- TaWMo (I4mm), (110) surface, 13.5 Å film: r²SCAN ⟨d_NN⟩ 2.697 Å, separation of the film's two opposite outermost atomic planes 11.23 Å, minimum distance between any two atoms 2.624 Å
- (0001)-oriented hexagonal RuBa3N3 surface (P6_3/m, No. 176), 10.9 Å film: r²SCAN ⟨d_NN⟩ 2.219 Å, separation of the film's two opposite outermost atomic planes 8.202 Å, minimum distance between any two atoms 1.802 Å